Computed values

r2SCAN+rVV10 predicts that Th2SiO6 in C2 has a lowest optical phonon frequency of 103 1/cm, a top of the phonon spectrum at Γ with the LO–TO correction applied of 1098 1/cm and a total width Δω of the hyperbolic spectral ranges of 478 1/cm.